## a-SiO2 surface, OH coverage 4.1 nm⁻², reaction O-H* + Hf(NEtMe)4 → O-Hf(NEtMe)3* + HNEtMe (first ligand exchange), 1.45 nm² cell
HSE06-D3(BJ)//r2SCAN+rVV10 results
remark: r2SCAN+rVV10 missed its lab check on barriers; a barrierless path may exist; a lower path may exist; one patch of a glass that a learned potential made
activation barrier from the adsorbed state: 0.15 eV
ΔE‡ measured from the infinitely separated reactants: -1.33 eV
Eb,rev referenced to the adsorbed products: 1.07 eV
effective energy barrier including the desorption step (largest climb from any state to any later state): 0.21 eV

## breakdown of surface-bound AlH(CH3)2 to adsorbed AlH(CH3) and CH3 fragments on Al-terminated θ-CuAl2(001) already covered by 2.2 × 10¹⁴ acac ligands/cm², 1.83 nm² cell, acac: acetylacetonate
rev-vdW-DF2 results
remark: this method missed its lab check on clean surfaces' barriers; the layer has a lower arrangement that the search missed; the surface itself rearranges; counts from the reactant's rearranged layer; the clean surface's cell may differ in width
difference in gas-referenced transition-state energy between the covered and clean surfaces (covered − clean): -0.03 eV

## AlN(10-10) clean surface, reaction NH3(g) → NH2* + H* (dissociative adsorption; NH2 goes to the Al atom and H to the N atom) at two top atoms that surface each other across a trough (bare Al and bare N), 1.23 nm² cell
rev-vdW-DF2//r2SCAN+rVV10 results
remark: r2SCAN+rVV10 missed its lab check on barriers
activation barrier from the adsorbed state: 0.14 eV
ΔE‡ measured from the infinitely separated reactants: -1.68 eV
barrier for the reverse reaction: 0.25 eV

## alpha-La3Al11, r2SCAN structure, axes a < b < c
HSE06 + Boltzmann transport with a constant relaxation time results
remark: the same calculation in r2SCAN missed its lab check on Hall coefficients for a constant mean free path; the mean Hall coefficient's sign depends on the scattering that is assumed
low-field ordinary Hall constant at 295 K for a field applied along the a direction (positive if hole-like): -2.79 ×10⁻¹⁰ m³/C
ordinary Hall effect (OHE) coefficient in a weak b-axis magnetic field at 295 K (negative for electrons): 1.66 ×10⁻¹⁰ m³/C
low-field ordinary RH (295 K, H ∥ c): 1.46 ×10⁻¹⁰ m³/C
orientation-averaged normal Hall coefficient at 295 K (low field, negative for n-type conduction): 0.111 ×10⁻¹⁰ m³/C

## amorphous phase of HfSiO4, one H2 molecule, at one cell's bottleneck, in a ring of 2 Hf, 4 Si and 6 O atoms, centred 2.23 Å from the nearest atom of the undisturbed glass, closest contact H to O 2.12 Å
transition-state theory on r2SCAN+rVV10 results
remark: not checked against measurements; a learned potential made the glass; uncertain by an order of magnitude or more; a real film may be far more permeable
log10 P at 25 °C for that cell (dilute-gas permeability P in mol/(m·s·Pa)): -20.0
log10 P at 200 °C for that cell (dilute-gas permeability P in mol/(m·s·Pa)): -17.4
log10 P at 400 °C for that cell (dilute-gas permeability P in mol/(m·s·Pa)): -16.1
log10 P at 900 °C for that cell (dilute-gas permeability P in mol/(m·s·Pa)): -14.7

## amorphous Ga-Zn oxide (Ga:Zn = 5:1), O atom (bonded to 2 Ga and 2 Zn; 2.66 Å from the defect) at an O vacancy holding two H (charge 0; as two H on metals; the missing O was bonded to 2 Ga and 2 Zn; nearest metals Zn at 1.8 Å, Ga at 2.0 Å, Ga at 2.1 Å, Zn at 2.3 Å and Ga at 3.3 Å)
r2SCAN results
remark: such values missed their lab check; a learned potential made the glass
C_Q(¹⁷O): -3.33 MHz
electric field gradient asymmetry parameter: 0.74

## ZnInGaO4 (R3m), N on O's site, on the 3a site with 3 Ga neighbours at a mean 1.91 Å, in the growth that favours it most, with chemical potentials relative to the elements of -1.03 eV for N and -3.07 eV for O
r2SCAN with HSE06 band edges results
remark: not checked against measurements
formation energy in the 0 charge state with the Fermi level at the valence band maximum: 2.16 eV
formation energy in the -1 charge state with the Fermi level at the valence band maximum: 4.54 eV
formation energy for EF in the middle of the band gap: 2.16 eV

## gas-phase AlCl2(NSi2H6) fragmenting into AlCl(NSi2H6) and atomic chlorine
r2SCAN-D4//ωB97X-D3(BJ) results
remark: not checked against measurements
BDE at 0 K: 4.94 eV

## antipolar orthorhombic Pbca HfO2, clamped to the polar phase's (011) plane at -2% biaxial strain, in its own lowest orientation
r2SCAN+rVV10 results
average AIM (Bader) charge of Hf: 2.73 e
average AIM (Bader) charge of O: -1.36 e

## Ru (P6_3/mmc, no. 194), nitrogen at an interstitial site (N(i)), under 1 bar of N2, if no compound forms
r2SCAN+rVV10 on rescaled r2SCAN geometries results
remark: the same calculation in r2SCAN missed its lab check on heats of solution
common logarithm of the equilibrium N-to-host atom ratio in solid solution at 100 °C: -27.8
common logarithm of the equilibrium N-to-host atom ratio in solid solution at 400 °C: -17.4
common logarithm of the equilibrium N-to-host atom ratio in solid solution at 800 °C: -12.5

## clean (010) surface of orthorhombic NiSi (Pnma, b < a and b < c), reaction MoOCl4 → MoOCl3* + Cl*, 1.13 nm² cell, gas at 10 Pa
transition-state theory on rev-vdW-DF2//r2SCAN+rVV10 results
remark: this method missed its lab check on sticking probabilities; a structure isn't fully relaxed; the path was followed in a higher electronic state; the slab has a lower form
Arrhenius activation energy at 250 °C, relative to the adsorbed state: 0.05 eV
base-10 logarithm of the unimolecular rate constant from the adsorbed state in s⁻¹ at 250 °C: 11.8
log10(k_rev/s⁻¹) at 250 °C: 7.3
log10 of the forward rate per site in s⁻¹ at 250 °C, ignoring the reverse reaction: 4.2

## gas-phase reaction Ti(NCO)4 → Ti(NCO)3 + NCO
PBE0-D3(BJ) results
interatomic distance from titanium to the nitrogen atom of the leaving ligand in the reactant: 1.866 angstrom
total Wiberg-Mayer bond order to the leaving ligand: 0.90
relaxed bond stiffness (inverse compliance) of the bond being cleaved: 346 N/m
Bader charge of the leaving ligand in the reactant: -0.58 e
electronic dissociation energy to unrelaxed fragments: 438 kJ/mol

## amorphous In-Ga-O with In:Ga = 3:1, O atom (bonded to 2 In and 1 Ga; 3.01 Å from the defect) at an O vacancy (charge 0; the missing O was bonded to 1 In and 2 Ga; nearest metals Ga at 1.5 Å, In at 1.9 Å, Ga at 2.4 Å, Ga at 2.7 Å and Ga at 3.5 Å)
HSE06 on r2SCAN geometries results
remark: such values missed their lab check; a learned potential made the glass
C_Q(¹⁷O): 5.06 MHz

## V_O–2F complex near the a-SiO2/a-InGaZnO4 interface in model 2, 2.3 Å into the amorphous InGaZnO4 from interface 1
r2SCAN results
remark: one site in one model; shallow levels aren't counted
q for E_VBM ≤ EF ≤ E_CBM in a-InGaZnO4: 0.00 e

## Cl ligand transfer (C5H5)TiCl3(a) + Al(CH3)2Cl(a) → (C5H5)TiCl2(a) + Al(CH3)2Cl2(a) on the (110) face of Al3Ti terminated by aluminum
optB88-vdW//rev-vdW-DF2 results
remark: the same calculation in rev-vdW-DF2 missed its lab check; an adsorbate has partly split; only an estimate, as no saddle converged; the top lies below the separated reactants or products
energy barrier measured from the isolated adsorbed reactants: -0.10 eV

## Pd (Fm-3m), in tension along [110], other stresses relaxed
r2SCAN results
remark: a lower, probably false magnetic state was set aside; run without spin, though a magnetic state lies lower at the highest stress
length of the most stretched Pd–Pd bond at 7.5% tensile strain: 2.972 angstrom
length of the most stretched Pd–Pd bond at 8.1% tensile strain: 2.989 angstrom
length of the most stretched Pd–Pd bond at 8.8% tensile strain: 3.007 angstrom
length of the most stretched Pd–Pd bond at 9.4% tensile strain: 3.024 angstrom
length of the most stretched Pd–Pd bond at 10% tensile strain: 3.041 angstrom
length of the most stretched Pd–Pd bond at 10.6% tensile strain: 3.059 angstrom

## organosilicate glass (SiCOH) with two methyl groups to three Si (modelled as Si27C18O45H54), one HCl molecule
PBE0-D3(BJ) on r2SCAN+rVV10 geometries results
remark: not checked against measurements; the glass is a bond-switching model
median over 5 cells of the minimum solution energy (relative to the free gas, negative if bound): -0.42 eV

## hydrogenated amorphous carbon (a-C:H, 36 at.% H, C96H54 cell), one CH4 molecule, at one cell's bottleneck, centred 1.52 Å from the nearest atom of the undisturbed glass, closest contact H to H 1.38 Å
PBE0-D3(BJ) on r2SCAN+rVV10 geometries results
remark: not checked against measurements; the glass is a bond-switching model
permeation barrier (highest point on the lowest-barrier path through the glass, relative to the free gas): 3.49 eV
activation energy for diffusion, from the most stable site to the top of the easiest path through the glass: 3.85 eV

## aqueous equilibrium [Sb(OH)3] + NO3⁻ + H2O + H⁺ ⇌ [Sb(NO3)(OH)2(H2O)2], ligand, in any protonation state: nitrate
r2SCAN-D4/SMD//B3LYP-D4 with no outer waters and a literature proton hydration energy results
remark: not checked against measurements, and ωB97M-V/SMD's mean absolute error on binding constants is 8.1 log units
log10 equilibrium constant (25 °C): -4.7

## Mo(110), with half a layer of O in threefold hollows (2×1), reacted SiMe3(OMe) (split into C3H9Si (on O) and CH3O (on Mo)), coverage 0.89 per nm²
r2SCAN on r2SCAN+rVV10 geometries results
remark: other products may be lower
work function of the adsorbate-covered surface: 3.99 eV

## w-AlN:(Si,C) with Si substituting 2.08% of cations and C substituting 2.08% of anions, stress-free, one quasi-random Al47SiCN47 cell
r2SCAN+rVV10 results
remark: not checked against measurements
lattice parameter a: 3.104 angstrom
unit-cell edge c: 4.974 angstrom

## interstitial C near the interface of SiO2 with the polar 4H-SiC faces, (0001) and (000-1), 0.9 Å into the amorphous SiO2 from interface 1, the Si face, (0001), of 4H-SiC against SiO2, bonded to 1 C + 1 O + 1 Si at charge +2, bonded to 1 C + 2 Si at charge -2, Fermi level at the VBM of 4H-SiC, against graphite
r2SCAN results
remark: one site in one model; the defect moves or rebonds away from this site; not checked against measurements
formation energy for a defect charge of +2: -0.20 eV
formation energy for a defect charge of 0: 1.37 eV
formation energy for a defect charge of -1: 3.28 eV
formation energy for a defect charge of -2: 6.01 eV

## surface reaction WOF4(ads) + Al(ads) → WOF3(ads) + AlF(ads) on W(110)
harmonic transition-state theory on optB88-vdW//rev-vdW-DF2 results
remark: the same calculation in rev-vdW-DF2 missed its lab check on barriers; the path may rise further; only an estimate, as no saddle converged
log10 of the site-normalized forward rate constant in s⁻¹ at unit coverages, 200 °C: 13.0
log10 of the site-normalized forward rate constant in s⁻¹ at unit coverages, 300 °C: 13.0
log10 of the site-normalized forward rate constant in s⁻¹ at unit coverages, 400 °C: 13.0
log10 of the backward rate constant in site⁻¹ s⁻¹ at 300 °C and unit coverages: -1.5

## gas-phase electron-impact dissociative ionization RuCl3Br + e⁻ → Cl⁺ + RuCl2Br + 2e⁻
PBE0-D3(BJ)//ωB97X-D3(BJ) results
remark: not checked against measurements; a ground state's spin is unsure
thermochemical onset at 0 K: 15.40 eV